FeCrB (Fmmm) was studied in DFT (r2SCAN), where its Bader partial charge averaged over Cr sites equals 0.66 e, its Bader partial charge averaged over Fe sites equals 0.22 e and its Bader partial charge averaged over B sites equals -0.88 e.

beryllia (BeO) (I4/m) was studied in DFT (r2SCAN), where its Bader partial charge averaged over Be sites equals 1.76 e and its Bader partial charge averaged over O sites equals -1.76 e.

Ni₂CoCa₄C₅ (C2/m) was studied in DFT (r2SCAN), where its Bader partial charge averaged over Ca sites equals 1.44 e, its Bader partial charge averaged over Co sites equals 0.05 e, its Bader partial charge averaged over Ni sites equals -0.29 e and its Bader partial charge averaged over C sites equals -1.04 e.

LiSn3I8 (R-3m) was studied in r2SCAN+rVV10, where its Bader partial charge averaged over Li sites equals 0.91 e, its Bader partial charge averaged over Sn sites equals 0.99 e and its Bader partial charge averaged over I sites equals -0.48 e.

Within DFT (r2SCAN), Y₃DyLi₄S₈ (R3̄m) is found to have a Bader partial charge averaged over Li sites of 0.91 e, a Bader partial charge averaged over Dy sites of 1.95 e, a Bader partial charge averaged over Y sites of 2.02 e and a Bader partial charge averaged over S sites of -1.46 e.

Within r2SCAN+U, SrLaCoO4 (I4mm) is found to have a Bader partial charge averaged over Sr sites of 1.58 e, a Bader partial charge averaged over La sites of 2.10 e, a Bader partial charge averaged over Co sites of 1.50 e and a Bader partial charge averaged over O sites of -1.29 e.

Within DFT (r2SCAN), AgCrTi (P4/nmm) is found to have a Bader partial charge averaged over Ti sites of 0.99 e, a Bader partial charge averaged over Cr sites of -0.51 e and a Bader partial charge averaged over Ag sites of -0.48 e.

Sn₂Ag₄La₃ (C2/m) was studied in DFT (r2SCAN), where its Bader partial charge averaged over La sites equals 1.54 e, its Bader partial charge averaged over Ag sites equals -0.69 e and its Bader partial charge averaged over Sn sites equals -0.92 e.

Au₄ZrSc₃ (R3̄m) was studied in DFT (r2SCAN), where its Bader partial charge averaged over Sc sites equals 1.65 e, its Bader partial charge averaged over Zr sites equals 1.67 e and its Bader partial charge averaged over Au sites equals -1.66 e.

ScPd3Au2 (Cmmm) was studied in DFT (r2SCAN), where its Bader partial charge averaged over Sc sites equals 1.71 e, its Bader partial charge averaged over Pd sites equals -0.29 e and its Bader partial charge averaged over Au sites equals -0.42 e.

Within DFT (r2SCAN), MoZnCa₂O₆ (P2₁/c) is found to have a Bader partial charge averaged over Ca sites of 1.61 e, a Bader partial charge averaged over Zn sites of 1.40 e, a Bader partial charge averaged over Mo sites of 2.85 e and a Bader partial charge averaged over O sites of -1.25 e.

Within r2SCAN+rVV10, Rb3BiSc2Se6 (C2/m) is found to have a Bader partial charge averaged over Rb sites of 0.78 e, a Bader partial charge averaged over Bi sites of 1.20 e, a Bader partial charge averaged over Sc sites of 1.83 e and a Bader partial charge averaged over Se sites of -1.20 e.